- freestanding AlN thin film with (0001) orientation and 6 cation layers derived from the wurtzite structure (P63mc), OH⁻/H⁺ adsorbed on the positive/negative polar surface, 4 of each per 2×2 supercell of area 33 Å²: PBEsol on r2SCAN+rVV10 geometries (remark: not checked against measurements; unsure, as the film's gap is nearly or fully closed in r2SCAN+rVV10; includes the effect of the field from its faces' net charge) surface excess energy per unit area relative to the parent crystal and gaseous H<sub>2</sub>O at 0 K, averaged over both sides -0.275 J m-2, 0 K formation energy E<sub>form</sub> relative to wurtzite bulk (P63mc) and H<sub>2</sub>O(g) -47.7 meV per cation, ΔE<sub>rxn</sub> per pair of charges added to the faces (clean-slab reference, H<sub>2</sub>O consumed, exothermic if negative) -4.043 eV
- monoclinic HfO2(010) between TiN(001) electrodes, O atom (bonded to 3 Hf at 2.06 to 2.25 Å and 1 La at 2.38 Å; bonded to the added La; 4.4 Å into the monoclinic HfO2(010) from the electrode's outer plane) at La on Hf's site (2.8 Å into the monoclinic HfO2(010) from the electrode's outer plane) in a stack: r2SCAN ΔSCF (remark: atoms' shifts narrowly missed their lab check; one small model of the interface; the stack has a lower, rebuilt form) O 1s core-level shift relative to the same atom in the defect-free structure -0.38 eV
- w-InN, F<sub>i</sub> center: DD-RSH-CAM (remark: a lower state may be missing; a further charge may be stable; this method missed its lab check) most positive stable charge 1 e, minimum stable charge state -1 e
- hexagonal Co(01-16) surface (P6<sub>3</sub>/mmc), off-cut from (0001), not reconstructed: RPBE on rescaled PBEsol geometries (remark: not checked against measurements) E<sub>surf</sub> 2.14 J m-2; vs lab value: Co (phase not stated): mean surface energy 2.282 J/m² (high temperature, printed temperature unit doubtful)
- beta-Si<sub>3</sub>N<sub>4</sub>, B<sub>Si</sub>-O<sub>N</sub> pair, charge -1, spin 1/2, on the N site with 3 Si at a mean 1.74 Å, about C1 symmetry, nucleus: Si with 4 N at 1.71 to 1.80 Å and 1 B at 2.27 Å, 2.27 Å from the atom with the most spin: r2SCAN on HSE06 geometries (remark: this charge is never the stable one) integrated spin magnetization in the atom's Voronoi volume 0.109 electrons
- gaseous SOF2, name: thionyl fluoride: PBE0-D3(BJ)//ωB97X-D3(BJ) (remark: this method's mean absolute error is over its lab check's limit) adiabatic electron affinity 1.20 eV
- wet-chemical step in which aqueous HF<sub>2</sub>⁻ breaks the Si-Br bond on post-halogen-etch silicon (modeled as the cluster SiH(SiH<sub>3</sub>)<sub>2</sub>-Br), with 3 extra explicit water molecules and 1 M etchant, via an associative route: ωB97M-V/C-PCM//B3LYP-D4 (remark: this method missed its lab check) relative Gibbs energy of the pre-reactive complex (25 °C, separated reactants as zero) 25.3 kJ mol⁻¹, ΔG(separated reactants → intermediate adduct) at 25 °C -23.3 kJ mol⁻¹, Gibbs energy of the Si–Br cleavage transition state (TS2) at 25 °C measured from the reactants at infinite separation 52.3 kJ mol⁻¹, Gibbs free energy of the product complex relative to the separated reactants at 25 °C -47.6 kJ mol⁻¹
- Ir(cyclo[CH<sub>2</sub>CHCHCHCHCH]) adsorbed on Ir(111): r2SCAN+rVV10//rev-vdW-DF2 (remark: the same calculation in rev-vdW-DF2 missed its lab check) formation energy relative to Ir(s), CH<sub>4</sub>(g) and H<sub>2</sub>(g) 6.39 eV
- Si(100)-(2×1):H with one H per dimer atom, reaction Mo(CO)6 → Mo(CO)5* + CO, 1.18 nm² supercell, gas pressure 10 Pa: transition-state theory on r2SCAN+rVV10 (remark: not checked against measurements) −k<sub>B</sub> d ln k<sub>des</sub>/d(1/T) of the gaseous product at 250 °C 0.11 eV, log10 of the prefactor of desorption of the gaseous product in s⁻¹ at 250 °C 14.0, log10 of the rate coefficient for desorption of the gaseous product in s⁻¹ at 250 °C 12.9
- In-Ga-Zn oxide (amorphous, 10:1:1 metal atomic ratio), Zn atom (neighbours O at 2.00, 2.02, 2.03, 2.10 and 2.17 Å; H at 1.83 Å; nearest metal Ga at 2.75 Å; 1.83 Å from the defect) at interstitial H (charge 0; as H on metal; nearest metals Zn at 1.8 Å, In at 2.4 Å, Ga at 2.7 Å, In at 3.0 Å and Ga at 3.1 Å): DFT (r2SCAN) (remark: a learned potential made the glass; the isotropic part lacks core polarization; this form is never the stable one in HSE06) ⁶⁷Zn Fermi contact coupling constant -30.4 MHz, principal value of A(⁶⁷Zn) with the smallest magnitude -16.3 MHz, intermediate-magnitude principal value of the ⁶⁷Zn hyperfine tensor -35.4 MHz, principal value of A(⁶⁷Zn) with the largest magnitude -39.6 MHz
- TiCl<sub>4</sub> on Ru(0001) precovered with 0.25 ML O in hcp sites, (2×2) cell, intact molecule, surface coverage 0.99 nm^-2: r2SCAN+rVV10 (remark: not checked against measurements; partly dissociated, with a bond stretched by over 18%; at best metastable, as a reacted form is lower in r2SCAN+rVV10; a bond of the surface opens) adsorption energy, defined as E(adsorbate/surface) − E(surface) − E(free adsorbate) -2.87 eV
- sapphire (Al<sub>2</sub>O<sub>3</sub>), C<sub>O</sub> center, charge +2, atom: Al with 5 O at 1.78 to 2.01 Å and 1 C at 2.06 Å, 2.0 Å from the defect: PBEsol ΔSCF on r2SCAN geometries (remark: such values missed their lab check, which had only other elements) Al 2p binding energy shift with respect to the pristine bulk 0.72 eV